DFT results

At the PBEsol level, CuYSn (P63mc) shows an E$_{form}$ of -0.67 eV per atom.